Simulation summary

RPA@r²SCAN run on cubic LiYC (F-43m) finished: formation energy = -0.29 eV atom⁻¹
DFT (PBEsol) run on tetragonal La2ScSnN (P4/mmm) finished: formation energy = -1.07 eV atom⁻¹
DFT (LDA) run on rhombohedral LaAg3AuIn (R3m) (remark: doubtful: it includes the strain energy of another functional's geometry) finished: formation energy = -0.34 eV atom⁻¹
hybrid DFT (HSE06) run on orthorhombic Ru2IrAg (Pmmm) (remark: doubtful: it includes the strain energy of another functional's geometry) finished: formation energy = 0.46 eV atom⁻¹
optPBE-vdW run on cubic Mo6RuCo (Pm-3) finished: formation energy = 0.07 eV atom⁻¹
DFT (PBEsol) run on tetragonal Ta3Ti3N4 (P4mm) finished: formation energy = -1.24 eV atom⁻¹
MACE-MPA-0 (machine-learned potential) run on orthorhombic CdZn3Te2Se2 (Pmm2) finished: formation energy = -0.57 eV atom⁻¹
PET-OMat-S (machine-learned potential) run on monoclinic Ti2Pd3 (C2/m) finished: formation energy = -0.58 eV atom⁻¹
vdW-DF3-opt2 run on tetragonal ordered AlP0.8Sb0.2 (I-4m2) finished: formation energy = -0.52 eV atom⁻¹
TM run on tetragonal HfPt2Si2 (I4/mmm) finished: formation energy = -0.79 eV atom⁻¹
RPA@r²SCAN run on monoclinic NbAu (P2_1/m) finished: formation energy = -0.11 eV atom⁻¹
DFT (r2SCAN) run on orthorhombic La2Au4ZnCd3 (C222) finished: formation energy = -0.60 eV atom⁻¹